Calculated properties

At the rev-vdW-DF2 level, the reaction HCOOH* → HCO* + OH* on Mo(321) precovered with 3.0 (CH3)3CN per nm² (1.67 nm² cell) (remark: this method missed its lab check on clean surfaces' barriers; the layer has a lower arrangement that the search missed; counts from the reactant's rearranged layer; the top may be too high, as its layer is in a higher form than the reactant's; the search may have missed a lower arrangement of the layer) shows an activation energy of the reverse reaction from the separately adsorbed products of 2.21 eV.
According to r²SCAN+rVV10, the band of the rock of CH3 bonded to C (mixed with the C-C stretch of CH3 bonded to C; 2 modes per cell) at the reacting site after the step N-H* + Ru(EtCp)(dmpd) → N-Ru(EtCp)* + Hdmpd (dmpd = 2,4-dimethylpentadienyl) on β-Si3N4(0001) with 6.0 NH2 and 6.0 NH per nm² (1.5 nm² cell) (remark: not checked against measurements; the product may have lower forms) has an IR intensity per cell with the field normal to the surface of 0.1 km/mol.
At the r²SCAN level, Cu3Sn [Pmmn, orthorhombic] (D0a with b < c < a, tensile loading in the [100] direction, remaining five stress components at zero) (remark: this method missed its lab check) shows an ideal tensile strength (ITS, first local maximum in true stress) of 5.92 GPa and an ideal strength normalized by Young's modulus of 0.046.
At the DD-RSH-CAM level, Cu on Al's site in Al8SbAs7 [F-43m] (an ordered alloy, on the 16e site with 3 As + 1 Sb neighbours at a mean 2.49 Å) (remark: this charge state isn't settled) shows a nearest-neighbour distance dNN of Cu (neighbour: As), charge +1 of 2.38 Å, a displacement of Cu from the lattice site in charge state +1 of 0.25 Å, a nearest-neighbour distance dNN of Cu (neighbour: As), charge 0 of 2.40 Å, a displacement of Cu from the lattice site in charge state 0 of 0.21 Å, a nearest-neighbour distance dNN of Cu (neighbour: As), charge -1 of 2.40 Å and a displacement of Cu from the lattice site in charge state -1 of 0.16 Å.
At the binary-encounter-Bethe (BEB) theory on Hartree-Fock orbitals with an ωB97M-V threshold level, gaseous MoO2Cl2(OMe2) (name: dichloro(dimethyl ether)dioxomolybdenum) (remark: not checked against measurements) shows a total electron impact ionisation cross-section at 12 eV of 0.0890 Å².
According to DD-PBE0 on HSE06 geometries, Ta substituting for Hf next to In substituting for Hf in monoclinic HfO2 [P2_1/c, monoclinic] (charge +1, spin 1/2, about C1 symmetry, nucleus: Ta with 7 O at 1.93 to 2.25 Å, part of the defect, 3.71 Å from the atom with the most spin) has a site spin magnetisation (Voronoi-cell integration) of -0.001 electrons.
At the optB88-vdW//rev-vdW-DF2 level, the reaction CH3C* → CH3* + C* on Rh(100) (remark: not checked against measurements) shows an energy of reaction with all species adsorbed separately of 0.21 eV.
According to r²SCAN, a N interstitial next to Sc substituting for Al in wurtzite AlN [P6_3mc, hexagonal] (charge +2, C1 but nearly Cs symmetry, local vibrational mode: the only one, mainly a stretch of N-N) has a harm. freq. of 1839 cm⁻¹, a ν̃_harm (¹⁴N → ¹⁵N at the defect's N) of 1808 cm⁻¹ and a harmonic frequency with ¹⁵N substituted for ¹⁴N at an N site 1.19 Å from the defect N atom of 1809 cm⁻¹.
At the PBEsol on HSE06 geometries level, interstitial H (charge -1; 1.5 Å into the amorphous SiO2 from the interface; nearest its centre are H at 0.0 Å, Si at 1.5 Å and O at 2.3 Å) in a stack of m-phase HfO2(001) on an amorphous SiO2 layer (remark: atoms' shifts narrowly missed their lab check; one small model of the interface; atoms move off their sites) shows a defect-induced O 1s BE shift without final-state effects (one atom 3.7 Å from the defect center, higher signed value of the 2 site types there) of -0.79 eV, an initial-state Si 2p core-level shift (CLS) in binding energy due to the defect for a single atom at 3.9 Å from its centre (lower in value of 2 inequivalent sites there) of -0.38 eV, a defect-induced Si 2p BE shift without final-state effects (one atom 3.9 Å from the defect center, higher signed value of the 2 site types there) of -0.21 eV and an initial-state Hf 4f binding energy shift due to the defect, for a single atom 3.9 Å from the defect centre of -0.25 eV.
According to r²SCAN with HSE06 band edges, W on Al's site in Ga7AlAs8 [F-43m] (an ordered alloy) (remark: such peaks were too low in GaN) has a luminescence peak if a centre of charge 0 captures a hole radiatively of 0.89 eV.
According to PBE0-D3(BJ)//ωB97X-D3(BJ), RuOF4 + H2S → Ru(OH)(SH)F4 (addition, gas phase) (remark: not checked against measurements; spin-contaminated; a far lower saddle may exist) has an activation enthalpy ΔH‡ at 298 K for the singlet pathway from isolated reactants of 103.6 kJ mol⁻¹.
According to PBEsol ΔSCF on r²SCAN geometries, Si substituting for Ga next to Li substituting for Ga in wurtzite GaN [P6_3mc, hexagonal] (charge -1, atom: Si with 4 N at 1.72 to 1.80 Å, part of the defect) (remark: such values missed their lab check; the frozen core may make Si's shifts 10 to 20% too large) has a ΔEB(Si 2p) relative to Si_Ga (q = +1) of -0.99 eV.
According to harmonic transition-state theory on optB88-vdW//rev-vdW-DF2, the reaction Ni(CH2CHCH2)(Cp)* → Ni(cyclo[CCHCHCHCH])(CH2CHCH2)* + H* on Al/Ni-terminated NiAl(110) precovered with 5.3 CH3 per nm² (surface cell area 0.94 nm²) (remark: the same calculation in rev-vdW-DF2 missed its lab check on clean surfaces' barriers; may be too fast, as any rise to the separated fragments isn't counted) has a log₁₀ of the forward rate constant kf (s⁻¹) at 200 °C of 2.3, a log₁₀ of the forward rate constant kf (s⁻¹) at 300 °C of 4.1, a log₁₀ of the forward rate constant kf (s⁻¹) at 400 °C of 5.3 and a log10(reaction probability per collision from the gas) at 300 °C, site blocking by the layer ignored of -5.7.
At the RPBE on r²SCAN geometries level, Al dopant at an Hf lattice site, cation-plane coherent TB on (111), in HfN [Fm-3m, cubic] (remark: not checked against measurements) shows a segregation energy at the site closest to the fault plane (negative = bound) of 1.371 eV and an E_seg at the most stable site near the fault, negative for binding of -0.111 eV.
According to rev-vdW-DF2//r²SCAN+rVV10, the etch step CHF3(g) → CHF2 (on 1 P) + F (on 1 Ga) (CHF3 breaking its C-F bond) on clean GaP(110) surface (1.25 nm² surface cell) (remark: not checked against measurements) has an initial-state adsorption energy E_ads (negative values indicate binding) of -0.23 eV and an E(product) − E(separated reactants) of -0.90 eV.
At the HSE06 (relaxed in HSE06) level, an interstitial O2 molecule in 2:1:3 amorphous In-Ga-Zn oxide (ratio In:Ga:Zn) (located by a void, where at net charge 0 it sits as triplet molecular O2, one O free of metal bonds and the other forming a 2.39 Å Zn–O bond, electron chemical potential at the CBM, gaseous O2 as reference state) (remark: a learned potential made the glass; not checked against measurements, and a related check on crystals missed; without dispersion; one site in one model; includes a lasting rearrangement of the glass) shows a formation energy in charge state 0 of 1.57 eV.
At the HSE level, Ga substituting for Si next to As substituting for Si in α-quartz SiO2 [P3_221, trigonal] (most stable geometry for each charge state) (remark: not checked against measurements) shows a ΔEf (q = 0) at a hydrostatic volume change ΔV/V0 = -1.5% of 13 meV, a ΔEf (q = 0) at a hydrostatic volume change ΔV/V0 = +1.5% of -9 meV, a formation energy at -2% (001) biaxial strain relative to the unstrained crystal, q = 0 of 26 meV, a formation energy at +2% (001) biaxial strain relative to the unstrained crystal, q = 0 of -15 meV, a strain-induced shift in formation energy for the lowest-energy defect orientation, uniaxial stress along [100], -1% strain, q = 0 of -15 meV and a strain-induced shift in formation energy for the lowest-energy defect orientation, uniaxial stress along [100], +1% strain, q = 0 of -21 meV.
According to harmonic transition-state theory on rev-vdW-DF2, the reaction Cu(CH3CH(CH2)CH3)* → Cu(CH3C(CH2)CH3)* + H* on Al/Cu-terminated θ-CuAl2(101) (remark: this method missed its lab check on barriers) has a log10 of the reverse reaction rate per site in s⁻¹ at unit coverages and 300 °C of 6.4.
According to ωB97X-D3(BJ), the precursor complex for the gas-phase AlH(CH3)2 + SiHCl → AlH(SiHClCH3)(CH3) insertion (multiplicity: singlet) has a ΔS with respect to the free reactants at 298 K and 1 bar of -168.0 J/(mol K), a d(Al–Cl) of the additional bond between the reactants of 2.27 Å, an Al-Cl Mayer bond order (extra bond between the reactants) of 0.65, a d(H–Si) of the additional bond between the reactants of 1.63 Å, a H-Si Mayer bond order (extra bond between the reactants) of 0.60 and a Hirshfeld group charge Q of the atoms originating from the first reactant of 0.04 e.
At the DD-r²SCAN level, N on O's site next to a vacancy of O in alpha-Al2O3 [R-3c] (net spin 0 μB at charge +3 and 1 μB at charge +2, in a metastable form at charge +3) (remark: a lower electronic state was found; such values missed their lab check) shows a Franck–Condon energy EFC in final charge state +3, from the ground-state geometry of initial charge state +2 of 2.39 eV and a Franck–Condon energy EFC in final charge state +2, from the ground-state geometry of initial charge state +3 of 4.87 eV.
At the r²SCAN+rVV10 level, the reaction CH3* + H* → CH4(g) (recombinative desorption) at two top atoms that face each other across a trough (Si-CH3 and Si-H) on otherwise H-covered Si(110) (1.25 nm² cell) (remark: this method missed its lab check on barriers) shows an Ea from the start of the path of 2.96 eV and an Eb,rev referenced to the adsorbed products of 1.06 eV.
At the ωB97M-V//ωB97X-D3(BJ) level, the abstraction reaction Ta(CH3)3Cl2 + Br → Ta(CH2)(CH3)2Cl2 + HBr in the gas phase shows an Eckart tunneling correction factor for the highest transition state at 100 °C of 1, an Eckart tunneling correction factor for the highest transition state at 200 °C of 1, an Eckart tunneling correction factor for the highest transition state at 300 °C of 1 and an Eckart tunneling correction factor for the highest transition state at 400 °C of 1.
According to ωB97M-V//ωB97X-D3(BJ), the gas-phase dissociative ionization e⁻ + SeMe(tBu) → SeMe⁺ + tBu + 2 e⁻ (remark: not checked against measurements) has a thermodynamic threshold energy at 0 K of 11.27 eV.
According to HSE, Ir substituting for Zn in wurtzite ZnO [P6_3mc, hexagonal] (most stable geometry for each charge state) (remark: not checked against measurements) has an E(+2/+1) - E_VBM of 1.50 eV, a pressure coefficient of the (+2/+1) charge transition level with respect to the valence band edge of -14 meV/GPa and a linear pressure coefficient of E_CBM − ε(+2/+1) of 30 meV/GPa.
At the r²SCAN with HSE06 band edges level, Mn substituting for Ta in Ta3N5 [Cmcm, orthorhombic] (8f Wyckoff site, 6 N neighbours at a mean 2.09 Å, Δμ_Mn = -0.44 eV, Δμ_Ta = -1.68 eV) (remark: a lower state may be missing; not checked against measurements) shows a formation energy E_f of the defect with charge 0 for a Fermi level at the top of the valence band of 3.32 eV, a formation energy E_f of the defect with charge -1 for a Fermi level at the top of the valence band of 3.60 eV, a formation energy E_f of the defect with charge -2 for a Fermi level at the top of the valence band of 5.38 eV and a defect formation energy at mid-gap of 2.46 eV.
According to r²SCAN+rVV10, the ligand transfer F* + AlCl(CH3)2 → Cl* + AlF(CH3)2, which hands Cl to a top La atom (originally bonded to 9 F; already with 1 Cl in place of as many F) on LaF3(0001) surface (1.33 nm² surface cell) has a zero-point energy correction to the pre-reaction adsorption energy of 0.05 eV.
At the r²SCAN+rVV10//rev-vdW-DF2 level, solid Mn(C5H5)(C3F4)(CO)2 (C3F4 has SMILES FC(F)=C=C(F)F) (molecular crystal in the P-1 structure, primitive cell of 2 formula units) (remark: the same calculation in rev-vdW-DF2 missed its lab check on differences between like compounds; melting and decomposition are ignored) shows a common logarithm of the equilibrium vapor pressure in Pa at 0 °C of -2.9, a common logarithm of the equilibrium vapor pressure in Pa at 25 °C of -1.2, a common logarithm of the equilibrium vapor pressure in Pa at 50 °C of 0.1, a common logarithm of the equilibrium vapor pressure in Pa at 100 °C of 2.3 and a temperature for a sublimation pressure of 1 Torr of 368 K.
At the optB88-vdW//rev-vdW-DF2 level, Al(C2H5)3 on the Al-terminated (100) surface of RuAl precovered with 11.2 F/nm² (surface cell area 1.07 nm²) (remark: the same calculation in rev-vdW-DF2 missed its lab check on clean surfaces; the layer rearranges into a higher form than its reference, and a lower one may exist; it may split as it lands) shows an adsorption energy E_ads (negative = bound) of -1.65 eV.
At the HSE level, a Ga vacancy near the HfO2/GaN(0001) interface (depth 3.5 Å in GaN, interface 1 = Ga-polar (0001) GaN meeting HfO2, 4 N nearest neighbours) (remark: one site in one model) shows a net spin magnetic moment in charge state -3 of 0.00 μ_B and a minimum N–N distance across the vacancy (q = -3) of 3.42 Å.
According to HSE06 ΔSCF on r²SCAN geometries, an In atom (neighbours O at 2.04, 2.12, 2.12, 2.19 and 2.19 Å; nearest metal Ga at 3.17 Å; 1.83 Å from the defect) at an O vacancy (charge +2; the missing O was bonded to 2 In and 2 Zn; nearest metals In at 1.8 Å, Zn at 2.0 Å, Zn at 2.3 Å, In at 3.0 Å and Ga at 3.3 Å) in amorphous oxide with a metal composition of In:Ga:Zn = 2:3:1 (remark: not checked against measurements; a learned potential made the glass; without the cell's charged background, about 0.2 eV higher per unit of positive charge) has a XPS chemical shift ΔEb of the In 3d level relative to its mean in the defect-free film of -0.26 eV.
According to r²SCAN+rVV10 with HSE06 band edges, Bi on In's site in zinc-blende InSb [F-43m] (in the growth that favours it most, with chemical potentials relative to the elements of 0 eV for Bi and -0.38 eV for In) (remark: an unsure finite-size correction; a lower state may be missing; not checked against measurements) has a formation energy E_f of the defect with charge +2 for a Fermi level at the top of the valence band of 0.80 eV, a formation energy E_f of the defect with charge +1 for a Fermi level at the top of the valence band of 0.73 eV and a defect formation energy at mid-gap of 0.92 eV.
According to r²SCAN+rVV10 with HSE06 band edges + a hydrogenic model with r²SCAN's band mass, a F interstitial defect in galena (PbS) (remark: a lower state may be missing; spin-orbit coupling matters here, and is left out; this method missed its lab check) has an acceptor ionization energy (0/−1) of 0.00 eV and an E_CBM - E(0/−1) of 0.80 eV.